First-principles data

| crystal | symmetry | functional | result |
|---|---|---|---|
| MnLiKN2 | C2/m, #12 | r2SCAN | nearest neighbours (Mn–N) 1.85 Å; nearest neighbours (Li–N) 1.95 Å; nearest neighbours (K–N) 2.79 Å |
| NbK3Te2S2 | Fmm2, #42 | r2SCAN+rVV10 | nearest neighbours (Nb–S) 2.25 Å; nearest neighbours (Nb–Te) 2.66 Å; nearest neighbours (K–S) 3.19 Å |
| Sc3Zr | Imm2 | r2SCAN | nearest neighbours (Sc–Sc) 3.19 Å; nearest neighbours (Sc–Zr) 3.20 Å |
| Am(NO3)(SO4)·3H2O | P2_1/m, #11 | r2SCAN+rVV10 | nearest neighbours (H–O) 0.97 Å; nearest neighbours (N–O) 1.23 Å; nearest neighbours (S–O) 1.47 Å; nearest neighbours (Am–O) 2.41 Å |